Computed values

## ZrBrCl₂ (Cmcm)
optB86b-vdW results
average volume per atom: 28 A^3/atom